DFT results

Al substituting for Si at the (011) twin boundary in C54 TiSi2, 0.88 solute atoms per nm², with a the shortest axis and c the longest
functional: RPBE
remark: not checked against measurements; the solute's site lies off the boundary plane
segregation energy from the same sort of site in bulk TiSi2 (negative if bound) (most stable site): 0.00 eV

bare TiN(100), reaction Ru(tmm)(CO)3 → Ru(tmm)(CO)2* + CO* (Ru(tmm)(CO)3 = tricarbonyl(trimethylenemethane)ruthenium) at a full inhibitor layer of N,N-dimethylaniline (bound by PhNMe2 → C8H10N* + ½ H2; 2.2 per nm²), 1.78 nm² cell, gas at 10 Pa
functional: transition-state theory on r²SCAN+rVV10
remark: not checked against measurements; its electronic state is in doubt; with estimated vibrations
Arrhenius activation energy of the reaction from the adsorbed state (250 °C): 1.90 eV
log10 of the prefactor of the reaction from the adsorbed state in s⁻¹ (250 °C): 11.3
log10 of the rate constant of the reaction from the adsorbed state in s⁻¹ (250 °C): -7.0
log10 of the forward rate per site in s⁻¹, ignoring the reverse reaction (250 °C): -15.7

cubic diamond (C), Mn interstitial (Mn_i), μ_i = μ_i(pure element) for every species
functional: r²SCAN with HSE06 band edges
remark: a lower state may be missing; not checked against measurements
formation energy with Fermi level in mid gap: 14.96 eV
most stable charge with Fermi level in mid gap: 0.00 e

Hf [P63/mmc], Ru on Hf's site
functional: r²SCAN
remark: not checked against measurements
solution energy (against bulk Ru): 0.10 eV

amorphous Si3N4 film surface with NH2 and NH site densities of 4.3 and 4.3 nm⁻², respectively, reaction RuO4 → RuO4* (in which the surface's Si-N bond parts) at a full inhibitor layer of trichloro(propyl)silane (bound by Si(nPr)Cl3 + H* → SiC3H7Cl2* + HCl; 2.6 per nm²), less one molecule per cell,, supercell area 1.16 nm², p_gas = 10 Pa
functional: transition-state theory on optB88-vdW//r²SCAN+rVV10
remark: not checked against measurements; a structure isn't fully relaxed; from a constrained structure, not a true saddle; its edge-sharing tetrahedra may be unusually reactive; its electronic state is in doubt; one patch of a glass that a learned potential made; the slab has a lower form; with estimated vibrations
log10 of the rate constant of the reaction from the adsorbed state in s⁻¹ (250 °C): -22.5

hydroxylated monoclinic HfO2(-111), with 2.3 terminal OH and 2.3 bridging OH per nm², O atom (bonded to C and Si) of intact adsorbed (3-aminopropyl)triethoxysilane, coverage 0.76 per nm²
functional: HSE06 ΔSCF on r²SCAN+rVV10 geometries
remark: its lab check passed, but had no case like this; partly dissociated, with a bond stretched by over 18%; a bond of the surface opens
core-level O 1s binding energy (from the vacuum level of the adsorbate-free surface, calibrated to one measured line): 536.50 eV
core-level O 1s binding-energy shift (relative to the substrate's own line): 1.31 eV

amorphous InGaZnO4 with a low mass density of 5.53 g cm⁻³, Zn atom (bonded to 4 O; 3.88 Å from the defect) at interstitial H (charge -1; as H on metal; nearest metals Zn at 1.6 Å, Zn at 1.7 Å, In at 2.3 Å, Ga at 3.3 Å and Zn at 3.5 Å)
functional: HSE06 on r²SCAN geometries
remark: such values missed their lab check; a learned potential made the glass; usually not the lowest form at this charge; the sign means little, as η is near 1
quadrupole coupling C_Q of ⁶⁷Zn: 18.7 MHz

NH2NH* → NH2* + NH* on Ru(0001)
functional: RPBE//rev-vdW-DF2
remark: not checked against measurements
reaction energy (each species adsorbed separately): -1.53 eV

AlI adsorbed on Al-terminated θ-CuAl2(001)
functional: RPBE//rev-vdW-DF2
remark: the same calculation in rev-vdW-DF2 missed its lab check
adsorption energy (negative if bound): -1.51 eV
formation energy (against Al(s), HI(g) and H2(g)): -1.11 eV

a-SiO2 (4.1 OH/nm²), MoO2Cl2 adsorbed on a full inhibitor layer of hexamethyldisilazane (bound by SiMe3(NHSiMe3) + H* → SiC3H9* + SiC3H11N; 2.8 per nm²), supercell area of 1.45 nm²
functional: transition-state theory on HSE06-D3(BJ)//r²SCAN+rVV10
remark: not checked against measurements; one patch of a glass that a learned potential made; the slab has a lower form; with estimated vibrations
log10 of the rate constant of molecular desorption in s⁻¹ (250 °C): 12.5

AbA CaC AcA CaC AbA polytype of 5-layer WS2, atomic planes listed from the bottom, A/B/C for anions and a/b/c for cations
functional: rev-vdW-DF2 with spin-orbit coupling
remark: not checked against measurements
conduction band minimum relative to the vacuum above (at 0.53 of the way from Γ to K): -4.424 eV
share of the conduction band minimum on layer 1 from the bottom: 9 %
share of the conduction band minimum on layer 2 from the bottom: 31 %
share of the conduction band minimum on layer 3 from the bottom: 20 %
share of the conduction band minimum on layer 4 from the bottom: 31 %
share of the conduction band minimum on layer 5 from the bottom: 9 %

(0001) surface of GaN with hydrogen coverage outside the reaction site and a single magnesium atom in the nearest like top-layer position not bonded to that site, reaction NH3(g) + CH3* → NH2* + CH4(g) (exchange with a surface group; the molecule's H atom bonds to the surface group's C atom, and the rest of the molecule stays on the surface) at a surface Ga atom, H on 3 of every 4 surface atoms, including a neighbouring Ga, 1.05 nm² slab cell
functional: rev-vdW-DF2//r²SCAN+rVV10
remark: not checked against measurements; other bonds change too; the surface rearranged as it relaxed
adsorption energy before reaction (negative if bound): -0.44 eV
reaction energy (from the separated reactants to the separated products): -0.57 eV
reaction energy (from the separated reactants to the adsorbed products, before desorption): -0.64 eV
desorption energy of the gaseous product: 0.07 eV

4H-SiC, Si antisite on the C site complexed with a N interstitial (Si_C–N_i), 4H polytype, charge +1, on the C site with 4 Si at 1.88 to 1.90 Å, atom: N with 3 Si at 1.68 to 1.69 Å, part of the defect
functional: PBEsol ΔSCF on r²SCAN geometries
remark: such values missed their lab check
core-level N 1s binding-energy shift (relative to N on C's site at charge +1): -2.32 eV

an isolated pair of neutral K and Cd atoms, lowest electronic state found, positive if the Cd end is positive
functional: scalar-relativistic r²SCAN
dipole moment (1.2 Å apart): -5.15 D
dipole moment (1.3 Å apart): -5.77 D
dipole moment (1.4 Å apart): -6.20 D
dipole moment (1.5 Å apart): -6.48 D
dipole moment (1.6 Å apart): -6.65 D
dipole moment (1.8 Å apart): -6.81 D

aqueous conversion of [HfCl(OH)2(H2O)4]⁺ (pentagonal bipyramidal, singlet) to [HfCl(OH)2(H2O)3]⁺ (octahedral, singlet), any H2O consumed or released counted as liquid water
functional: ωB97M-V/SMD//B3LYP-D4 with 12 explicit outer waters and a learned potential's vibrations
remark: not checked against measurements; unsure by about 10 kJ/mol
standard Gibbs energy change at 25 °C: 24.0 kJ/mol

pair of neutral Ni and Y atoms in vacuum, lowest of the calculated electronic states
functional: scalar-relativistic r²SCAN
energy of the next electron configuration found above the lowest (0.9 Å apart): 0.43 eV
energy of the next electron configuration found above the lowest (1 Å apart): 0.43 eV
energy of the next electron configuration found above the lowest (1.1 Å apart): 0.39 eV
energy of the next electron configuration found above the lowest (1.2 Å apart): 0.32 eV
energy of the next electron configuration found above the lowest (1.3 Å apart): 0.22 eV
energy of the next electron configuration found above the lowest (1.4 Å apart): 0.10 eV

isolated ZnO(0001) slab of 6 cation planes built from the P6_3mc wurtzite phase, 2×2 supercell, 2 Cl⁻ adsorbed on the positive surface and as many H⁺ on the negative surface per 36 Å² cell
functional: one-shot HSE06 on r²SCAN+rVV10 orbitals and geometries
remark: not checked against measurements; sensitive to the arrangement of H; the k-mesh can miss a band edge
ionisation energy (polarization's positive face): 7.93 eV
ionisation energy (polarization's negative face): 5.50 eV
electron affinity (polarization's positive face): 5.54 eV
electron affinity (polarization's negative face): 3.11 eV
calculated band gap (counting any surface states): 2.4 eV

a-In-Zn-O (cation ratio In:Zn = 1:1), In atom (neighbours O at 2.09, 2.15, 2.20, 2.28 and 2.35 Å; H at 1.97 Å; nearest metal In at 3.36 Å; 1.97 Å from the defect) at an O vacancy holding one H (charge +1; as H on metal; the missing O was bonded to 4 In; nearest metals In at 2.1 Å, In at 2.1 Å, In at 2.4 Å, In at 2.5 Å and In at 3.6 Å)
functional: r²SCAN ΔSCF
remark: not checked against measurements; a learned potential made the glass; without the cell's charged background, about 0.2 eV higher per unit of positive charge
core-level In 3d binding-energy shift (relative to its element's mean in the defect-free film): -0.03 eV

substrate-free Hf0.5Zr0.5O2 film with a thickness of 6 cation layers, cut parallel to the (101) plane of the polar Pca21 crystal, polar axis: c, ordering: alternate Hf and Zr planes, cell area: 37 Å², adsorbed per face: 3 H2O/cell, positive-to-negative face transfer: 1 H⁺/cell
functional: HSE06 on r²SCAN+rVV10 geometries
remark: not checked against measurements; sensitive to the arrangement of H; the k-mesh can miss a band edge
electron affinity (from the bulk band edge, polarization's positive face): 1.97 eV
electron affinity (from the bulk band edge, polarization's negative face): 0.57 eV

second transition state in the aqueous cleavage of the Si-N bond of Si(SiH3)(NH2)2-NHSiH3 (a cluster model of silicon-rich nitride) by HF2⁻, 3 further explicit waters, etchant at 1 mol/L, associative path; at this point: Si-F forms
functional: B3LYP-D4/C-PCM
Si-N distance (bond to the leaving group): 1.780 Å
magnitude of the imaginary frequency: 127 cm-1
Si-F distance (forming bond): 2.219 Å
angle between the forming bond and the bond to the leaving group: 175 degrees

freestanding (111)-oriented monoclinic ZrO2 (P21/c) thin film with a thickness of 8 cation layers, 4 H2O(ads) per side per cell, cell area 49 Å²
functional: one-shot HSE06 on r²SCAN+rVV10 orbitals and geometries
remark: not checked against measurements
energy relative to the bulk monoclinic (P21/c) phase and free H2O at 0 K: -13.7 meV per cation

uncovered W(110) vs. NH2/NH-terminated amorphous Si3N4 (4.3 and 4.3 per nm² respectively), initial uptake of tetrakis(dimethylamido)hafnium after the inhibitor butyl(dimethylamino)dimethylsilane (100 Pa; a layer with a one-molecule gap in each cell wherever it stays), precursor partial pressure 10 Pa
functional: transition-state theory on r²SCAN+rVV10 (no better than guessing on published processes)
remark: this method missed its lab check on sticking probabilities; first steps on ideal surfaces, not a film's selectivity; one patch of a glass that a learned potential made; the slab has a lower form; this approach missed its lab check on selectivity; uptake on W(110) is rough
log10 of the uptake rate on W(110) over that on Si3N4 (150 °C): -2.8

pair of neutral Cl and Tc atoms in vacuum, lowest electronic state obtained, classical binary collision, repulsive part of the potential only, energy in the centre-of-mass frame
functional: scalar-relativistic r²SCAN
remark: not checked against measurements
momentum-transfer cross section (at 100 eV): 3.82 Å²
momentum-transfer cross section (at 300 eV): 2.37 Å²
momentum-transfer cross section (at 1000 eV): 1.23 Å²
momentum-transfer cross section (at 3000 eV): 0.594 Å²

hydrogen interstitial (H_i) in amorphous In-Zn oxide with In:Zn = 5:1, H in a hydroxyl, charge state q = +1, hydroxyl O attached to Zn at 2.01 Å and to In at 2.17 Å, next O 2.17 Å from this H
functional: r²SCAN
remark: a learned potential made the glass; this method's wavenumbers just missed their lab check
harmonic O-H stretch wavenumber: 3707 cm-1
O-H bond length: 0.968 Å
Bader charge of H: 0.58 e